CuHg$_{2}$BS$_{4}$ (I$\bar{4}$) / HSE06 / enthalpy of formation -0.33 eV atom⁻¹
ZrRhPdAg (Pmmm) / LDA (remark: doubtful: it includes the strain energy of another functional's geometry) / enthalpy of formation -0.60 eV atom⁻¹
SiTe (Cmc2$_{1}$) / LDA (remark: doubtful: it includes the strain energy of another functional's geometry) / enthalpy of formation 0.04 eV atom⁻¹
ZnCuAg$_{4}$ (C2/m) / optB86b-vdW (remark: doubtful: it includes the strain energy of another functional's geometry) / enthalpy of formation 0.02 eV atom⁻¹